When an SnS-type monolayer of SnGeTe2 (Ge and Te above, Sn and Te below) (in a form with no polar shift, on the polar form's lattice) is calculated with LDA (remark: not checked against measurements), the total energy with respect to the polar structure is 23.40 meV per 4-atom cell. When the F-Te pair (F<sub>i</sub>–Te<sub>Si</sub>) in diamond cubic Si (charge 0, spin 1/2, about C3v symmetry, nucleus: F with 1 Si at 1.72 Å, part of the defect, 6.02 Å from the atom with the most spin) is calculated with HSE (remark: the cell is far too small for this state; sensitive to the k-mesh; in a test radical the isotropic part was over 25% off the all-electron value), the principal fluorine-19 hyperfine coupling closest to zero is 24.9 MHz, the intermediate-magnitude principal value of the ¹⁹F hyperfine tensor is 24.9 MHz, the ¹⁹F hyperfine A-tensor eigenvalue with the largest absolute value is 29.8 MHz and the core-polarisation correction to a<sub>iso</sub>(¹⁹F) is -0.35 MHz. We ran r2SCAN-D4/SMD//B3LYP-D4 on the aqueous reaction H3PO4 + Sn(OH)3(OSnF3) → SnF3(OP(O)(OH)2) + Sn(OH)4 (undissociated molecules at 1 mol/L in pure water, no explicit solvent) (remark: checked against only a few measurements) and found that its reaction free energy at 25 °C is 10.8 kJ mol⁻¹. When BAs [F-43m] (in shear on (110) along [1-10], other stresses relaxed) is calculated with r²SCAN, the small-strain shear modulus is 111 GPa. When SiI<sub>3</sub>OCH<sub>3</sub> + HI → SiI<sub>4</sub> + CH<sub>3</sub>OH (gas-phase protonolysis) is calculated with PW6B95-D3(BJ)//ωB97X-D3(BJ) (remark: the same calculation in ωB97M-V missed its lab check on activation energies), the H(TS) − H(separated reactants) at 298 K on the singlet (S = 0) surface is 93.6 kJ mol⁻¹. When the gas-phase silylation MoCp2Cl2 + SiH4 → Mo(SiH3)CpCl2 + CpH is calculated with r2SCAN-D4//ωB97X-D3(BJ) (remark: not checked against measurements), the reaction enthalpy ΔH<sub>r</sub> (298 K) is 90.3 kJ mol⁻¹. We ran HSE on oxygen vacancy with incorporated hydrogen near the interface between amorphous HfO<sub>2</sub> and the amorphous InGaZnO<sub>4</sub> beneath it (1.9 Å deep in a-HfO<sub>2</sub>, measured from interface 1) (remark: one site in one model; includes a wider rearrangement of the stack; a lower structure may be missing; the passivant doesn't stay bonded at the defect; not checked against measurements) and found that its E<sub>b</sub> (positive if bound) vs. interstitial H 5.6 Å into amorphous HfO<sub>2</sub>, E<sub>F</sub> at the valence band maximum of amorphous InGaZnO<sub>4</sub> is 0.37 eV and its energy to release H to an interstitial site 5.6 Å into amorphous HfO<sub>2</sub>, Fermi level at the CBM of amorphous InGaZnO<sub>4</sub> is 0.37 eV. When vacancy-mediated Cd diffusion in TaN [P-6m2, no. 187] (replacing tantalum, with a tantalum-site vacancy as its partner) is calculated with RPBE on r2SCAN geometries (remark: not checked against measurements; activation energies built on it missed their lab check), the in-plane migration barrier, (001) plane is 3.62 eV, the upper bound on the 3D migration barrier is 4.08 eV and the highest saddle-point energy for solute jumps, relative to the most stable solute–vacancy pair is 1.47 eV. We ran optB88-vdW//rev-vdW-DF2 on the reaction AlH2(N(CH3)2)* → AlH2* + N(CH3)2* on Al-terminated D023-ZrAl3(110) (remark: the same calculation in rev-vdW-DF2 missed its lab check) and found that its reaction barrier measured from the adsorbed reactant is 0.80 eV and its TS energy vs. gas-phase reactant is -1.67 eV. When the metal atom (of those within 4 Å) whose 1s level changes most at interstitial H (charge +1) in amorphous In-Ga-Zn oxide (In:Ga:Zn = 2:1:3) is calculated with HSE06 ΔSCF on r2SCAN geometries (remark: not checked against measurements; a learned potential made the glass; most sites include a lasting rearrangement of the glass), the Zn 2p binding energy shift scatter (1σ, 13 sites where the selected atom is Zn) is 0.22 eV. When a Zn atom (neighbours O at 1.95, 1.95 and 2.08 Å; H at 1.61 Å; nearest metal Zn at 2.72 Å; 1.61 Å from the defect) at interstitial H (charge -1; as H on metal; nearest metals Zn at 1.6 Å, Zn at 1.6 Å, In at 2.9 Å, In at 2.9 Å and In at 3.2 Å) in amorphous InZnO_x (In/Zn = 1/1) is calculated with r²SCAN (remark: not checked against measurements; a learned potential made the glass; usually not the lowest form at this charge; includes a lasting rearrangement of the glass; without the cell's charged background, about 0.2 eV higher per unit of positive charge; with the core hole its sign may differ), the Zn 1s binding energy shift in the initial-state approximation, relative to the Zn mean in the pristine film is 0.44 eV and the defect-induced initial-state shift in the Zn 1s binding energy of the same atom is 0.37 eV. When HfO<sub>2</sub> in the polar orthorhombic (Pca2₁) phase with anion-site N (3.12%) and compensating vacancies on 1.56% of the O sites ((001) film, biaxial strain of -2%, Hf<sub>32</sub>O<sub>61</sub>N<sub>2</sub> cell, uniform switching in which the structure passes through the tetragonal phase) is calculated with LDA (remark: not checked against measurements), the polarization reversal barrier is 62.0 meV per formula unit, the ΔE(reversed − initial), same dopant site occupancy is 16.6 meV per formula unit and the spontaneous polarization P<sub>s</sub> (half the switched charge along c) is 57.6 μC/cm2. We ran rev-vdW-DF2 on a cluster of 3 nickel atoms on an octahedrally coordinated (1T) PtSe<sub>2</sub> monolayer (most stable structure located, not reacted with the substrate) (remark: the same calculation in r2SCAN+rVV10 missed its lab check; rests on an intact structure that is metastable against reacting with the surface; the program warned about an electronic state) and found that its per-atom atomization energy of the supported cluster, to free atoms and the bare surface is 3.16 eV. When a Ge-for-Al substitution (Ge<sub>Al</sub>) in α-Al<sub>2</sub>O<sub>3</sub> [R-3c, no. 167] (net spin moment: 1 μB for charge -2, 0 μB for charge -3) is calculated with HISS (remark: one charge is never the lowest (negative U)), the generalised configuration coordinate offset ΔQ between the -2 and -3 charge states is 3.64 amu^½ Å and the largest single-atom relaxation between charge states -2 and -3 is 0.62 Å. When a Si dangling bond (backed by three Si, a centre of the Pb family) near the interface of SiO<sub>2</sub> on Si(001), model 2 (1.1 Å into the Si from interface 1, total charge +1, reaction: Si-H → bare Si + H in a nearby bond) is calculated with HSE06 + transition-state theory with a kT/h prefactor (remark: one path at one site in one model; this method missed its lab check), the decadic logarithm of the ZPVE-corrected rate constant of the reverse reaction in s⁻¹ at 125 °C is 4.5 and the decadic logarithm of the ZPVE-corrected rate constant of the reverse reaction in s⁻¹ at 400 °C is 8.2. We ran r2SCAN on r2SCAN+rVV10 geometries on an O atom (in CH3O; bonded to C, and to 3 Zn of the surface) of the adsorbed product of the step OH* + MeOH → OMe* + H2O on hydroxylated (0001) surface of wurtzite ZnO with 5.6 bridging OH groups per nm² (areal coverage of 0.92 per square nanometer) (remark: the slab has an unscreened polarization field; the product may have lower forms) and found that its ground-state q<sub>Bader</sub>(O) is -1.21 e, its Bader charge of O with the core hole (hole charge included) is -0.74 e and its adsorbate Bader electron gain in the core-hole state (overstates charge transfer) is 0.30. When an O atom (neighbours Ga at 1.90 Å (which has 4 O), Ga at 1.90 Å (4 O), Zn at 2.00 Å (4 O), Zn at 2.15 Å (4 O)) in a-InGaZnO (In:Ga:Zn = 2:3:1) (melt-quench model no. 8, without defects, 1 eV smearing, energy calibration from the experimental ZnO peak position) is calculated with r2SCAN with half a core hole (remark: not checked against measurements; a learned potential made the glass), the O K-edge XAS peak cross-section (1st of 2 peaks) is 1.28 Mb and the cross section at the 2nd of 2 maxima in the O K-edge NEXAFS is 1.00 Mb. We ran r2SCAN with semicore states on an O atom (bonded to 3 Ga and 1 Zn at 1.87 to 2.18 Å) in amorphous GaZnO_x (Ga/Zn = 5/1) (quenched, defect-free, sample ID 5) (remark: such values missed their lab check; a learned potential made the glass) and found that its ¹⁷O C_Q is -2.87 MHz. We ran HSE on As on Si's site next to B on C's site in 4H-SiC [P63mc] (in its lowest form at each charge) (remark: not checked against measurements) and found that its minimum principal component of the elastic dipole tensor for q = 0 (positive = expansive) is 9.1 eV, its P<sub>2</sub> (q = 0), elastic dipole tensor eigenvalue with P<sub>1</sub> ≤ P<sub>2</sub> ≤ P<sub>3</sub> (positive for expansion) is 9.8 eV and its elastic dipole tensor, max. principal value (q = 0, > 0 for expansion) is 10.0 eV. When Rh substituting for one Al atom at a depth of 2.8 Å in Al-terminated RuAl(100) is calculated with rev-vdW-DF2 (remark: this method missed its lab check on pure metals), the reaction energy ΔE for host + Rh(s) → Rh-substituted host + Al(s) is 1.99 eV and the energy change on moving the impurity to this site from an equivalent site 5.8 Å below the surface is -0.20 eV. We ran harmonic transition-state theory on optB88-vdW//rev-vdW-DF2 on ScCl<sub>3</sub>* dissociation to ScCl<sub>2</sub>* and Cl* on the Al/Sc-terminated Al<sub>3</sub>Sc(111) surface at a preadsorbed CH<sub>3</sub>CH(CH<sub>2</sub>)CH<sub>3</sub> coverage of 3.4 nm⁻² (supercell area of 1.16 nm²) (remark: the same calculation in rev-vdW-DF2 missed its lab check on clean surfaces' barriers; the layer rearranges into a higher form than its reference, and a lower one may exist; the saddle has no imaginary mode on a rigid slab; may be too fast, as any rise to the separated fragments isn't counted) and found that its decadic logarithm of the forward rate coefficient in s⁻¹ at 200 °C is 7.5, its decadic logarithm of the forward rate coefficient in s⁻¹ at 300 °C is 8.4 and its decadic logarithm of the forward rate coefficient in s⁻¹ at 400 °C is 9.0. We ran LAK on r2SCAN geometries on an O atom (bonded to 3 In and 1 Ga; to 2 In, 1 Ga and 1 Zn without the defect; 3.39 Å from the defect) at an O vacancy holding one H (charge -1; as H on metal; the missing O was bonded to 1 In, 1 Ga and 1 Zn; nearest metals Zn at 1.5 Å, Ga at 1.8 Å, In at 2.0 Å, Ga at 2.7 Å and Zn at 3.5 Å) in a-InGaZnO (In:Ga:Zn = 2:1:1) (remark: such values missed their lab check; a learned potential made the glass; the structure isn't a minimum in HSE06; it may ionize in a larger cell; metals trap two of the electrons, and in HSE06 such forms are almost never as stable as charge +1) and found that its ¹⁷O C_Q is 4.45 MHz. We ran TASK on oxygen vacancy with incorporated sulfur near the interface between amorphous HfO<sub>2</sub> and the amorphous In<sub>2</sub>O<sub>3</sub> beneath it (2.4 Å deep in a-In<sub>2</sub>O<sub>3</sub>, measured from interface 1) (remark: one site in one model; the glass itself may hold the carrier; the passivant doesn't stay bonded at the defect; a nearby site is lower; a lower state of another sort isn't counted; includes a wider rearrangement of the stack; the same calculation in HSE06 missed its lab check) and found that its E<sub>t</sub> − E<sub>v</sub> (+6/+4), a-In<sub>2</sub>O<sub>3</sub> is 1.16 eV. When interstitial K (K<sub>i</sub>) in rhombohedral NbLiO<sub>3</sub> [R3c, no. 161] is calculated with r²SCAN (remark: the guest may have taken a host atom's site), the shortest K–O separation, defect charge +1 is 2.30 Å.